Calculated properties

TiW4 (C2/m, monoclinic) was studied in r²SCAN, where its smallest cell that fits AlN(0001) within 2% equals 75 Å² and its strain at the best simple match to AlN(0001) equals 13.4 %.